Calculated properties

compound, symmetry, case, method, remark, result, measured
tetragonal ordered Sn0.25Ge0.75O, I4mm, -, rVV10, -, crystal density 5.192 g/cm^3; average nearest-neighbor distance 2.119 angstrom; unit-cell edge length a 5.245 angstrom; c 9.312 angstrom; average distance d_avg from Sn to the 4 nearest atoms 2.261 angstrom; average distance d_avg from Ge to the 4 nearest atoms 2.109 angstrom, -
Zr2CN, R-3m, "(10-10) surface, 5.7 Å film", PBE, -, electron work function 3.32 eV, -
beta-gallium(II) sulfide, P6_3/mmc, "two-dimensional crystal, layer number N = 1", PBE+D3(BJ), -, E_form -0.67 eV/atom, -
La2Y3LuO9, Cm, "neutral Lu-on-Y antisite (site 3 of 3), 30-atom cell, from the pure elements", PET-OMat-S (machine-learned potential), -, formation energy E_f -0.23 eV, -
Ag2AlGaSe4, I-4, "neutral Se vacancy, 40-atom cell, from the pure elements", PET-OMat-S (machine-learned potential), -, formation energy E_f 2.62 eV, -
orthorhombic ThAl2Pt intermetallic, Cmcm, -, r2SCAN, -, crystal density 9.885 g/cm^3; average nearest-neighbor distance 2.792 angstrom; unit-cell edge length b 12.97 angstrom; c 4.268 angstrom; average distance d_avg from Pt to the 12 nearest atoms 2.982 angstrom; average distance d_avg from Al to the 12 nearest atoms 3.057 angstrom, -
manganese bismuth (MnBi), -, "film, in (10-10) orientation,, roughly 11 Å in thickness, outermost Bi sites occupied by As", WC, -, computed band gap 0.00 eV, -
monoclinic yttrium scandium aluminum nitride (YSc4AlN6), C2/m, -, r2SCAN, -, electron band mass 0.30 mₑ, -
rhombohedral potassium indium sulfide (KInS2), R-3m, "(11-20)-oriented surface, 7.8 Å thick film", r2SCAN, -, ionization energy 5.46 eV, -
spinel ZnIn2O4, Fd-3m, "neutral In vacancy, 28-atom cell, from the pure elements", PBE, -, formation energy E_f 7.67 eV, -
monoclinic tungsten aluminum molybdenum nitride (W3AlMo2N6), Cm, "neutral N vacancy (next to 1 Al, 1 Mo and 4 W), 36-site supercell, all Δμ = 0 relative to the elemental phases", r2SCAN, doubtful: it includes the strain energy of another functional's geometry, formation energy E_f 2.33 eV, -
tetragonal iron (Fe), I4/mmm, "neutral vacancy, 32-site supercell, all Δμ = 0 relative to the elemental phases", PBE, -, formation energy E_f 2.06 eV, "Fe (α, Im-3m): vacancy formation energy = 1.6 eV (paramagnetic)"